Simulation summary

With ωB97M-V/C-PCM//B3LYP-D4, we obtain for the aqueous cleavage of the Ge-Ge bond of GeH2-Ge on an edge of a ten-atom cage cut from germanium and capped with H, as on a (100) face (a cluster model of germanium) by HF (3 further explicit waters, etchant at 1 mol/L, an alternative to the lowest path found, direct path with no adduct) (remark: this method missed its lab check; ωB97M-V's barriers for Ge and SiGe are far above those from measured etch rates) a ΔG‡(25 °C, largest rise from reactants or any earlier minimum) of 190.1 kJ mol⁻¹.

With r²SCAN, we obtain for interstitial In in ZB InP (net spin 1 μB at charge +2 and 0 μB at charge +1) (remark: such values missed their lab check) a reorganization energy in charge state +2, from the optimized geometry of charge state +1 of 0.18 eV, a HR factor, q = +2, starting at the q = +1 geometry of 7.6, an effective mode energy in charge state +2, one-dimensional +2/+1 configuration coordinate of 22 meV, a reorganization energy in charge state +1, from the optimized geometry of charge state +2 of 0.15 eV, a HR factor, q = +1, starting at the q = +2 geometry of 6.7 and an effective mode energy in charge state +1, one-dimensional +2/+1 configuration coordinate of 21 meV.

Calculations on Cl on O's site next to Sc on Zr's site in monoclinic ZrO2 (P21/c) (charge 0, on the O site with 3 Zr at 2.05 to 2.16 Å, atom: O with 3 Zr at 2.15 to 2.26 Å and 1 Sc at 2.20 Å, 2.2 Å from the defect) with PBEsol ΔSCF on r²SCAN geometries (remark: such values missed their lab check) yield an oxygen 1s core-electron binding energy minus its value at the same site in the defect-free lattice of -0.30 eV and an O 1s core-level binding energy shift relative to the average over O sites in the perfect crystal of -0.08 eV.

Calculations on Ru substituting for Si at the coincidence interface of tetragonal MoSi2(110) with Ta-terminated WC-type TaN(0001) (one solute atom per 0.71 nm², matched at 4:9 surface cells, rotated by 0.1°, TaN strained by 2.8% and 2.5%) with r²SCAN (remark: not checked against measurements; an idealized interface, with no sites tried inside the TaN; may not be fully relaxed; the host has moments that may be an artifact; the conductor would break within itself first) yield a free-surface segregation energy (substitutional, bulk MoSi₂ reference, solute on the MoSi₂ fracture face, negative = binding) of -3.37 eV.

Calculations on a surface Zn atom (bonded to 3 S, and to Cl of the adsorbate; 2.0 Å below the adsorbate-free surface's top heavy atom) beside reacted HCl (split into Cl (on Zn) and H (on S)) on zinc-blende ZnS(110) at 1 ML H₂S (one per top Zn), a third of it split into SH and H (coverage 0.82 per nm²) with HSE06 ΔSCF on r²SCAN+rVV10 geometries (remark: its lab check passed, but had no case like this; the surface is metastable, as it has a lower form; other products may be lower) yield a XPS chemical shift of Zn 2p3/2 from the substrate component of -0.22 eV.

Calculations on W in an interstitial position in CN₄Si₂ (Aea2) with HSE06 (remark: a lower state may be missing; this method missed its lab check on levels) yield an E_ZPL (electron capture, initial charge +1) of 3.82 eV, a lattice relaxation energy for electron capture by the +1 charge state of 1.32 eV, a mean phonon energy ħω for electron capture at q = +1 of 63 meV, a lower-bound estimate of the Huang–Rhys parameter S for electron trapping in charge state +1 of 21.0, a classical barrier for nonradiative electron capture in the +1 charge state of 1.19 eV and an emission peak energy for radiative electron capture in charge state +1 of 2.50 eV.

Calculations on rutile TiO₂ with 1 Ti replaced by In and 1 by V in a supercell of 16 formula units (lowest arrangement found, stress-free, space group Cm, the ideal rutile cell's axes a ≤ b) with r²SCAN+rVV10 (remark: this method missed its lab check; the cell is polar, so this may be a frozen ferroelectric's response; undoped rutile TiO2 comes out much too soft) yield a soft-mode frequency ω_s in the a direction of 73 cm⁻¹, a frequency of the soft mode polarized along b of 73 cm⁻¹, a polar soft-mode frequency ω_SM along c of 74 cm⁻¹, a relative weight of the soft mode in the phonon part of the permittivity (E ∥ a) of 0.14, a b-axis soft-mode contribution normalized to the b-axis ionic dielectric constant of 0.14 and a soft-mode dielectric strength normalised to the sum over all polar phonons (E ∥ c) of 0.28.

Calculations on the reaction H2* → 2 H* on Si-terminated MnP-type RhSi(011) (axes b < a < c) precovered with 12.6 Si per nm² (1.58 nm² cell) with harmonic transition-state theory on optB88-vdW//rev-vdW-DF2 (remark: the same calculation in rev-vdW-DF2 missed its lab check on clean surfaces' barriers; the search may have missed a lower arrangement of the layer) yield a log10 of the forward rate coefficient in s⁻¹ at 200 °C of 2.8, a log10 of the forward rate coefficient in s⁻¹ at 300 °C of 3.9, a log10 of the forward rate coefficient in s⁻¹ at 400 °C of 4.6, a common logarithm of the rate constant of the back reaction in s⁻¹ per site, at 300 °C and unit coverages of 2.4 and a log10 of the reaction probability per incident gas molecule at 300 °C of -6.9.